Computed values

| formula | symmetry | system | method | result |
|---|---|---|---|---|
| Sn3Si5C6Ge2 | R3m | - | HSE06 | density of states N(E) averaged over approximately E_F ± 0.4 eV 0.104 states/eV per atom |
| AlCuPt2 | P4/mmm | Sc_Pt center, 1 out of 16 | r²SCAN | density of states N(E) averaged over approximately E_F ± 0.4 eV 0.278 states/eV per atom |
| Ga12TiY3 | P4/mmm | neutral V_Ga center (site 2 of 5), supercell of 32 atoms | HSE06 | density of states N(E) averaged over approximately E_F ± 0.4 eV 0.320 states/eV per atom |
| Cu3Si | Pmmn | Fe_Cu center (site 1 of 2), 1 out of 24 | HSE06 | density of states N(E) averaged over approximately E_F ± 0.4 eV 0.217 states/eV per atom; spin polarization around the Fermi energy -1.56 %; net μ_spin per cell 2.683 μB; largest local magnetic moment (spin contribution) 2.810 μB |